First-principles data

formula; symmetry; theory; remark; net moment [μB per atom]
ZnHPO4·H2O; P1, No. 1; r²SCAN+rVV10; -; 0.00
ScIn3S6; I4_1/amd, No. 141; r²SCAN+rVV10; -; 0.00
Pr2Ga; Pnma, No. 62; rev-vdW-DF2; 4f moments left out; 0.00
Ba2N; R-3m; r²SCAN+rVV10; -; 0.00
HfNb3C4; C2/m, No. 12; r2SCAN; -; 0.00
Th2SiS; R-3m; r2SCAN; -; 0.00
Ti3Al3C; Fd-3m; r2SCAN; -; 0.00
β-potassium borohydride; -; r2SCAN; -; 0.00
Ga3O3N; R-3m, No. 166; r2SCAN; -; 0.00
BaPr2PdO5; P4/mbm; r2SCAN; 4f moments left out; 0.00
LiMgGe; Pmmn; r2SCAN; -; 0.00
Mg3ZnO4; Pmn21; r2SCAN; -; 0.00
ordered Cd0.75Zn0.25O; Pmn2_1, No. 31; r2SCAN; -; 0.00
ordered GaSb0.5P0.5; I-42d, No. 122; HSE06; -; 0.00
Zn3SeS2; Cc; r²SCANh; -; 0.00
K3Ag9Sb4S12; I-4; r2SCAN; -; 0.00
AuGeTe; P2_13, No. 198; r2SCAN; -; 0.00
La4GeS3; I4/mmm, No. 139; r2SCAN; -; 0.00
Y3Au3Sb4; I-43d; r²SCAN+rVV10; -; 0.00
Ca2ScO3; P-3m1; vdW-DF-cx; -; 0.00
Hf6PtAl2; P-62m, No. 189; r2SCAN; -; 0.00
Ca3NiSn3; C2/m; r²SCAN+rVV10; -; 0.00
InBi2Te; P4/mmm, No. 123; r²SCAN+rVV10; -; 0.00
Pd3AgBi; P2_1/m, No. 11; PBEsol; -; 0.00